DFT results

Within HSEsol, a (001) film of Zr4NbC4 (about 9 Å thick (on the ordered crystal's own axes), with B for the outermost C) is found to have a calculated band gap of 0.0 eV.